| formula | symmetry | case | theory | remark | result | expt. |
|---|---|---|---|---|---|---|
| Mo2Si | I4/mcm | Ta substituting for Mo, 1 in 16 | r²SCAN | - | substitution energy E_sub -0.49 eV | - |
| tetragonal BaCoNiP₂ | I-4m2, #119 | - | HSE | - | calculated band gap 0.00 eV | - |
| WSTe | - | neutral tellurium vacancy in a sheet, calculated in a cell of 48 atoms | EV93 | doubtful | E_vac − E_VBM 5.37 eV | - |
| tetragonal CdSnTe₂ | P4/mmm, #123 | - | LAK | doubtful | enthalpy of mixing ΔH_mix from the Fm-3m end members SnTe and CdTe -3.714 meV/atom | - |
| triclinic Fe₃Al₂Si₃ | P-1, #2 | silicon-site carbon (7-fold site), 8.33% C doping | HSE | - | a 4.484 Å; b-axis length 6.252 Å; c 7.322 Å; average of the 7 shortest interatomic distances from the doping site 2.269 Å; lattice volume change on a per-atom basis -1.566 % | - |
| La2ScInO6 | P21/c | Pb substituting for In, 1 in 4 | GGA-PBEsol | - | substitution energy E_sub 2.85 eV | - |
| Mn2Ga5 | P4/mbm | - | r²SCAN | - | a 8.800 Å; c 2.693 Å; ρ_calc 7.302 g/cm^3; mean NN distance 2.625 Å; shortest interatomic distance 2.603 Å | a = 8.8, c = 2.69 Å (κ, Hg5Mn2 type) |
| LaCuO3 | R-3c | Mg substituting for La, 12.5% Mg | AM05 | doubtful | density of states within about 0.4 eV of the Fermi energy 0.281 states/eV per atom | - |